Formula; Symmetry; Theory; Result
La₄ScAg; P4/mmm, #123; DFT-r2SCAN; "unscreened plasma energy of free electrons 3.24 eV; least unscreened plasma energy over polarisations 2.12 eV; lowest plasmon 10.62 eV; plasmonic quality −ε1/ε2 at 633 nm 0.44; sunlight absorbed by an opaque piece 36 %; daylight through a 10 nm film 24 %"
Mg₃Ga₄Ge₂; P6̄2m, #189; DFT-r2SCAN; "unscreened plasma energy of free electrons 5.89 eV; least unscreened plasma energy over polarisations 5.74 eV; lowest plasmon 14.25 eV; plasmonic quality −ε1/ε2 at 633 nm 0.08; sunlight absorbed by an opaque piece 32 %; daylight through a 10 nm film 8 %"
Ca₄SiP; I4₁/amd, #141; DFT-r2SCAN; "unscreened plasma energy of free electrons 2.55 eV; least unscreened plasma energy over polarisations 2.30 eV; lowest plasmon 0.91 eV; interband onset 1.37 eV; width of clear window above plasmon 0.46 eV; sunlight absorbed by an opaque piece 70 %"
Sr6Zn5Ga; Cmmm; DFT-r2SCAN; "unscreened plasma energy of free electrons 3.72 eV; least unscreened plasma energy over polarisations 3.66 eV; lowest plasmon 9.56 eV; plasmonic quality −ε1/ε2 at 633 nm 0.66; sunlight absorbed by an opaque piece 32 %; daylight through a 10 nm film 38 %"
Nb5AlSb2; I4/mcm; DFT-r2SCAN; "unscreened plasma energy of free electrons 3.06 eV; least unscreened plasma energy over polarisations 2.85 eV; lowest plasmon 19.47 eV; sunlight absorbed by an opaque piece 42 %; daylight through a 10 nm film 20 %; width of hyperbolic range 0.00 eV"
La₄Ag₃Zn₂; P3̄m1, #164; DFT-r2SCAN; "unscreened plasma energy of free electrons 3.07 eV; least unscreened plasma energy over polarisations 2.58 eV; lowest plasmon 11.15 eV; plasmonic quality −ε1/ε2 at 633 nm 0.46; sunlight absorbed by an opaque piece 38 %; daylight through a 10 nm film 27 %"
Ta₅GaP₂; I4/mcm, #140; DFT-r2SCAN; "unscreened plasma energy of free electrons 4.35 eV; lowest plasmon 21.27 eV; sunlight absorbed by an opaque piece 41 %; daylight through a 10 nm film 21 %; width of hyperbolic range 0.00 eV; mean interband ε2 from 800 to 2500 nm 39"
Zn3Cr4PaO12; Im-3; r²SCAN+U; "unscreened plasma energy of free electrons 1.20 eV; lowest plasmon 0.80 eV; width of clear window above plasmon 0.79 eV; sunlight absorbed by an opaque piece 80 %; daylight through a 10 nm film 78 %; mean interband ε2 from 800 to 2500 nm 0.67"
La₂RhPdP₂O₂; P4̄m2, #115; DFT-r2SCAN; "unscreened plasma energy of free electrons 3.88 eV; least unscreened plasma energy over polarisations 0.34 eV; lowest plasmon 1.62 eV; width of clear window above plasmon 0.02 eV; sunlight absorbed by an opaque piece 58 %; daylight through a 10 nm film 48 %"
TaNb₂Mo₃; P4/mmm, #123; DFT-r2SCAN; "unscreened plasma energy of free electrons 7.89 eV; least unscreened plasma energy over polarisations 7.41 eV; lowest plasmon 10.94 eV; plasmonic quality −ε1/ε2 at 633 nm 0.18; sunlight absorbed by an opaque piece 33 %; daylight through a 10 nm film 23 %"
Sc₂TiAuN; P4/mmm, #123; DFT-r2SCAN; "unscreened plasma energy of free electrons 2.87 eV; least unscreened plasma energy over polarisations 2.48 eV; lowest plasmon 13.43 eV; sunlight absorbed by an opaque piece 51 %; daylight through a 10 nm film 25 %; width of hyperbolic range 0.00 eV"
Ba₃Cu₂Al₇; R3̄m, #166; DFT-r2SCAN; "unscreened plasma energy of free electrons 4.23 eV; least unscreened plasma energy over polarisations 4.15 eV; lowest plasmon 11.58 eV; plasmonic quality −ε1/ε2 at 633 nm 0.31; sunlight absorbed by an opaque piece 36 %; daylight through a 10 nm film 23 %"
CaRh₁₂B₆; R3̄m, #166; DFT-r2SCAN; "unscreened plasma energy of free electrons 3.17 eV; least unscreened plasma energy over polarisations 3.01 eV; lowest plasmon 22.40 eV; plasmonic quality −ε1/ε2 at 633 nm 0.23; sunlight absorbed by an opaque piece 37 %; daylight through a 10 nm film 21 %"
LaHfPd₄Al₂; P6̄m2, #187; DFT-r2SCAN; "unscreened plasma energy of free electrons 4.25 eV; least unscreened plasma energy over polarisations 2.50 eV; lowest plasmon 12.81 eV; plasmonic quality −ε1/ε2 at 633 nm 0.11; sunlight absorbed by an opaque piece 42 %; daylight through a 10 nm film 44 %"
Ca₃Pd₂Pt₇; R3̄m, #166; DFT-r2SCAN; "unscreened plasma energy of free electrons 3.77 eV; least unscreened plasma energy over polarisations 1.95 eV; plasmonic quality −ε1/ε2 at 633 nm 0.46; sunlight absorbed by an opaque piece 34 %; daylight through a 10 nm film 22 %; width of hyperbolic range 0.00 eV"
La₃Au₂Sn₄; C2/m, #12; DFT-r2SCAN; "unscreened plasma energy of free electrons 2.52 eV; least unscreened plasma energy over polarisations 2.31 eV; lowest plasmon 11.95 eV; sunlight absorbed by an opaque piece 50 %; daylight through a 10 nm film 28 %; width of hyperbolic range 0.00 eV"
Ba₂CaPt₇Al₂; R3̄m, #166; DFT-r2SCAN; "unscreened plasma energy of free electrons 2.93 eV; least unscreened plasma energy over polarisations 2.69 eV; lowest plasmon 20.58 eV; plasmonic quality −ε1/ε2 at 633 nm 0.16; sunlight absorbed by an opaque piece 41 %; daylight through a 10 nm film 27 %"
Cu₅Sn; F4̄3m, #216; DFT-r2SCAN; "unscreened plasma energy of free electrons 6.97 eV; lowest plasmon 14.89 eV; plasmonic quality −ε1/ε2 at 633 nm 0.74; sunlight absorbed by an opaque piece 28 %; daylight through a 10 nm film 24 %; mean interband ε2 from 800 to 2500 nm 28"
HfTiAl; P6₃/mmc, #194; DFT-r2SCAN; "unscreened plasma energy of free electrons 3.51 eV; least unscreened plasma energy over polarisations 3.23 eV; lowest plasmon 16.74 eV; sunlight absorbed by an opaque piece 46 %; daylight through a 10 nm film 22 %; width of hyperbolic range 0.00 eV"
SrRh₂GeP; I4mm, #107; DFT-r2SCAN; "unscreened plasma energy of free electrons 3.83 eV; least unscreened plasma energy over polarisations 3.56 eV; lowest plasmon 15.97 eV; sunlight absorbed by an opaque piece 50 %; daylight through a 10 nm film 32 %; width of hyperbolic range 0.00 eV"
V₂WCr; F4̄3m, #216; DFT-r2SCAN; "unscreened plasma energy of free electrons 7.07 eV; lowest plasmon 11.11 eV; sunlight absorbed by an opaque piece 36 %; daylight through a 10 nm film 15 %; mean interband ε2 from 800 to 2500 nm 28"
BaAu₁₁Ga; C2/m, #12; DFT-r2SCAN; "unscreened plasma energy of free electrons 4.58 eV; least unscreened plasma energy over polarisations 4.09 eV; plasmonic quality −ε1/ε2 at 633 nm 0.89; sunlight absorbed by an opaque piece 32 %; daylight through a 10 nm film 36 %; width of hyperbolic range 0.00 eV"
Ba₂Zn₆GaAl; C2/m, #12; DFT-r2SCAN; "unscreened plasma energy of free electrons 3.65 eV; least unscreened plasma energy over polarisations 2.49 eV; lowest plasmon 10.53 eV; plasmonic quality −ε1/ε2 at 633 nm 0.21; sunlight absorbed by an opaque piece 36 %; daylight through a 10 nm film 22 %"
Pt₃Zn₂Al; P3̄m1, #164; DFT-r2SCAN; "unscreened plasma energy of free electrons 7.50 eV; least unscreened plasma energy over polarisations 7.31 eV; lowest plasmon 19.46 eV; plasmonic quality −ε1/ε2 at 633 nm 0.91; sunlight absorbed by an opaque piece 29 %; daylight through a 10 nm film 45 %"